First-principles data

According to GGA-PBEsol, Y3MnAl3SiGe (space group P-6) (spins ferromagnetic) has a net spin moment of 0.2 μB per atom.